DFT results

crystal & case & method & remark & kinetic energy of the HfF5 along the normal (at 15.97 fs) [eV] & kinetic energy of the HfF5 along the normal (at 32.35 fs) [eV] & kinetic energy of the HfF5 along the normal (at 53.14 fs) [eV] & kinetic energy of the HfF5 along the normal (at 72.81 fs) [eV] & kinetic energy of the HfF5 along the normal (at 93.38 fs) [eV] & kinetic energy of the HfF5 along the normal (at 117.95 fs) [eV] \\
\hline
rearranged form of amorphous HfO2 with F, then modified (O replaced by 2 F: 3.3 per nm²) & recoil ejection of HfF5 from the surface, HfF$_5$ (bridging ligands included) given a 15.99 eV kick normal to and out of the surface, 1 Hf-O, 1 Hf-F and 4 F-Hf bonds to the surface, Hf lying 2.21 Å below the top atom, 1.19 nm² lateral cell, 0 K, one MD run & r2SCAN molecular dynamics & may be off, as the trajectory didn't conserve energy well; a learned potential made the glass & 13.87 & 11.22 & 9.10 & 7.80 & 6.91 & 6.22 \\